GGA-PBEsol predicts that Sn7ZnO8 (Cm) has a calculated band-gap energy of 0.41 eV.

GGA-PBEsol predicts that Co2Zr (No. 227) has an incompressibility of 208 GPa. As measured, it has a bulk modulus of 153 GPa.

GGA-PBEsol predicts that Ga4SbP3 (No. 215) has a heat of formation of -0.28 eV per atom.

r²SCAN predicts that InLaN2 (No. 123) (at p = 6 GPa) has a mean density of states in a window of roughly ±0.2 eV centred on EF of 0.220 states/eV per atom and a mean magnitude of the group velocity on the Fermi surface of 2.931 10⁵ m/s.

r²SCAN gives Si6Ge3CSn2 (Cm) (-1.5% biaxial strain in the (001) plane) an average volume per atom of 20.6 Å3/atom.

PW91 gives CuSbF4 (No. 65) (at p = 2 GPa) (remark: doubtful) a mean density of states in a window of roughly ±0.2 eV centred on EF of 0.469 states/eV per atom.

PBEsol0 predicts that MnCdTe2 (No. 156) (at p = 1.5 GPa) has a largest single-site spin moment (m_max) of 4.468 μB.

r²SCAN predicts that SeMoO6 (No. 123) (at p = 7.5 GPa) has a mean density of states in a window of roughly ±0.2 eV centred on EF of 0.255 states/eV per atom.

PET-OMat-S (machine-learned potential) gives Mn3HgTe4 (No. 164) a minimum optical phonon frequency ω_min at the Γ point (imaginary modes negative) of 15.07 cm-1.

HSE06@PBE gives MoW3O12 (No. 75) a calculated lowest direct bandgap of 2.054 eV.

r²SCAN+D3(BJ) gives Hf3Zr2S3Se7 (P3m1) (-1.5% biaxial strain in the (0001) plane) a perpendicular strain ε⊥ along the (0001) normal of 0.627 %.

HSE06@PBE predicts that a sheet of MgSn2O3 (+1% uniaxial strain along a shortest lattice vector) has a calculated lowest direct bandgap of 3.195 eV.

SevenNet-l3i5 (machine-learned potential) predicts that CaBa3O8 (R-3) has a heat of formation of -1.78 eV per atom.

r²SCAN gives Ge2N2O (No. 36) a direction-averaged hole mass mh (harmonic mean) of 1.470 mₑ.

GGA-PBEsol predicts that Zr3NbO8 (No. 25) (remark: doubtful) has a mean density of states in a window of roughly ±0.4 eV centred on EF of 0.297 states/eV per atom.

GGA-PBE predicts that Ti2SrBaO6 (No. 38) (remark: doubtful) has a direction-averaged hole mass mh (harmonic mean) of 1.178 mₑ.

GGA-PBEsol gives GaAlSb2 (Pmc21) (+1.8% shear strain between [100] and [010]) a calculated band-gap energy of 0.26 eV.

PET-MAD-S 1.6 (machine-learned potential) gives TiWCr2C2 (P4mm) (-0.75% uniaxial strain along [110]) an average volume per atom of 10.8 Å3/atom.

PET-OMat-S+D3(BJ) (machine-learned potential) predicts that In3AlPSb3 (No. 160) (using the AlIn3AsSb3 cell parameters) has an incompressibility of 43 GPa.

r²SCAN predicts that HfTiO4 (P-4m2) (at 6 GPa) has a lattice parameter a of 3.452 Å, a lattice parameter c of 5.078 Å, a density ρ of 7.966 g/cm³, an average nearest-neighbor distance ⟨dNN⟩ of 1.972 Å, a shortest center-to-vertex distance in the Ti coordination polyhedron of 1.949 Å and a distance from titanium to the furthest atom in its first coordination sphere of 1.949 Å. In experiments on HfTiO4 (Pbcn) at ambient pressure, the density is 7.21 g/cm³.

GGA-PBEsol gives Ca2TiZrO6 (P4/mmm) a heat of formation of -3.17 eV per atom.

optB88-vdW gives Li2BC2 (No. 139) (remark: doubtful: it includes the strain energy of another functional's geometry) a heat of formation of 0.56 eV per atom.

GW (G₀W₀@LDA) gives InScYN3 (No. 156) a calculated lowest direct bandgap of 3.054 eV.

LDA gives MoSeTe (No. 164) (-3.6% (0001) biaxial strain) a strain-induced change in total energy of 38.51 meV/atom and an average in-plane normal stress (+ tensile, − compressive) of -8.259 GPa.